DFT (r2SCAN) predicts that MgZr8Pb3C6 in P63/mcm has a modulus of rigidity (G) of 87 GPa and a modulus of elasticity of 216 GPa.

DFT (r2SCAN) gives GaNiPt$_{2}$ in I4/mmm a modulus of rigidity (G) of 76.3 GPa and a modulus of elasticity of 205 GPa.